Calculated properties

r²SCAN+D3(BJ)-ATM predicts that the (110) surface of WGeSi in I4mm, tetragonal (9.3-Å-thick slab) has a γ$_{surf}$ of 2.38 J/m2. r2SCAN predicts that the (100) surface of InGaS2 in Pmn21 (9.4 Å film) has a γ$_{surf}$ of 0.61 J/m2.